## CuMg₃₀NiO₃₂ (P4/mmm, No. 123)
r²SCAN+U results
pressure derivative of the band gap: -6.4 meV/GPa
calculated volumetric deformation potential of the energy gap: 1.08 eV
logarithmic volume derivative of the magnetic moment: 0.02
bulk modulus −V(∂P/∂V): 168 GPa

## SrS₄O₁₃ (C2/c, No. 15)
DFT-r2SCAN results
pressure derivative of the band gap: 56.8 meV/GPa
calculated volumetric deformation potential of the energy gap: -1.40 eV
calculated change in the smallest direct energy gap per unit volumetric strain: -1.40 eV
bulk modulus −V(∂P/∂V): 24.6 GPa

## potassium lead chloride (P2₁/c, No. 14)
r²SCAN+rVV10 results
pressure derivative of the band gap: -23.4 meV/GPa
calculated volumetric deformation potential of the energy gap: 0.67 eV
calculated change in the smallest direct energy gap per unit volumetric strain: 0.90 eV
bulk modulus −V(∂P/∂V): 28.8 GPa

## Aurivillius-phase barium bismuth niobate
DFT-r2SCAN results
pressure derivative of the band gap: 13.7 meV/GPa
calculated volumetric deformation potential of the energy gap: -1.68 eV
calculated change in the smallest direct energy gap per unit volumetric strain: -1.72 eV
bulk modulus −V(∂P/∂V): 123 GPa

## CuNiFe₄O₈ (C2/m, No. 12)
r²SCAN+U results
pressure derivative of the band gap: -11.2 meV/GPa
calculated volumetric deformation potential of the energy gap: 2.16 eV
calculated change in the smallest direct energy gap per unit volumetric strain: 2.21 eV
logarithmic volume derivative of the magnetic moment: 0.14
bulk modulus −V(∂P/∂V): 193 GPa

## AgCu₃O₂ (R3̄m, No. 166)
DFT-r2SCAN results
pressure derivative of the band gap: 10.7 meV/GPa
calculated volumetric deformation potential of the energy gap: -0.91 eV
calculated change in the smallest direct energy gap per unit volumetric strain: -1.20 eV
bulk modulus −V(∂P/∂V): 84.5 GPa

## LiFeGe₂O₆ (C2/c, No. 15)
r²SCAN+U results
pressure derivative of the band gap: -19.2 meV/GPa
calculated volumetric deformation potential of the energy gap: 1.55 eV
calculated change in the smallest direct energy gap per unit volumetric strain: 1.12 eV
logarithmic volume derivative of the magnetic moment: 0.07
bulk modulus −V(∂P/∂V): 80.4 GPa

## Zn₂TeSe (P3m1, No. 156)
r²SCAN+rVV10 results
pressure derivative of the band gap: 34.0 meV/GPa
calculated volumetric deformation potential of the energy gap: -1.98 eV
calculated change in the smallest direct energy gap per unit volumetric strain: -1.98 eV
bulk modulus −V(∂P/∂V): 58.3 GPa
experimental value: ZnSe0.5Te0.5 (alloy, F-43m): pressure slope of the gap = 76 meV/GPa

## C₂₆H₃₄Ag₂N₁₀O₆ (P1̄, No. 2)
r²SCAN+rVV10 results
pressure derivative of the band gap: -49.1 meV/GPa
calculated volumetric deformation potential of the energy gap: 0.69 eV
calculated change in the smallest direct energy gap per unit volumetric strain: 0.58 eV
bulk modulus −V(∂P/∂V): 14.1 GPa

## K₂Li(SCN)₃ (Pna2₁, No. 33)
DFT-r2SCAN results
pressure derivative of the band gap: -75.4 meV/GPa
calculated volumetric deformation potential of the energy gap: 1.29 eV
calculated change in the smallest direct energy gap per unit volumetric strain: 1.18 eV
bulk modulus −V(∂P/∂V): 17.1 GPa

## potassium orthostannate (P1̄, No. 2)
DFT-r2SCAN results
pressure derivative of the band gap: 61.0 meV/GPa
calculated volumetric deformation potential of the energy gap: -2.31 eV
calculated change in the smallest direct energy gap per unit volumetric strain: -2.49 eV
bulk modulus −V(∂P/∂V): 37.8 GPa

## Sr₂YSbO₆ (Fm3̄m, No. 225)
DFT-r2SCAN results
pressure derivative of the band gap: 66.8 meV/GPa
calculated volumetric deformation potential of the energy gap: -9.88 eV
calculated change in the smallest direct energy gap per unit volumetric strain: -9.88 eV
bulk modulus −V(∂P/∂V): 148 GPa

## La3PO3 (C2/m)
DFT-r2SCAN results
pressure derivative of the band gap: -2.2 meV/GPa
calculated volumetric deformation potential of the energy gap: 0.19 eV
calculated change in the smallest direct energy gap per unit volumetric strain: 0.40 eV
bulk modulus −V(∂P/∂V): 87.3 GPa

## BaCa₂ZnS₄ (Cmcm, No. 63)
DFT-r2SCAN results
pressure derivative of the band gap: -31.2 meV/GPa
calculated volumetric deformation potential of the energy gap: 1.70 eV
calculated change in the smallest direct energy gap per unit volumetric strain: 1.53 eV
bulk modulus −V(∂P/∂V): 54.5 GPa

## Hf₂Pt₂InSb (I4̄2d, No. 122)
DFT-r2SCAN results
pressure derivative of the band gap: 9.7 meV/GPa
calculated volumetric deformation potential of the energy gap: -1.44 eV
calculated change in the smallest direct energy gap per unit volumetric strain: -1.44 eV
bulk modulus −V(∂P/∂V): 149 GPa

## AgFe₂GaTe₄ (I4̄2m, No. 121)
r²SCAN+rVV10 results
pressure derivative of the band gap: -25.8 meV/GPa
calculated volumetric deformation potential of the energy gap: 1.28 eV
calculated change in the smallest direct energy gap per unit volumetric strain: 0.94 eV
logarithmic volume derivative of the magnetic moment: 0.35
bulk modulus −V(∂P/∂V): 49.5 GPa